{"compound": "a free-standing (0001) film of 6 cation layers cut from wurtzite (P63mc) GaN", "system": "2×2 cell, with 2 × (OH⁻ added on the positive face and H⁺ added on the negative face) per 35 Å² cell", "method": "r2SCAN+rVV10", "remark": "not checked against measurements", "⟨M–N⟩ bond length of 3-coordinated N at the negative polar (P⁻) termination [Å]": 1.86, "mean atoms-in-molecules (AIM) charge per N atom bonded to 3 cations at the negative (P−) polar face [e]": -1.56, "mean distance from NH to its 3 neighboring cations at the surface with negative polarization charge [Å]": 1.95, "average Bader charge of NH coordinated to 3 cations on the negatively polarized surface [e]": -1.08}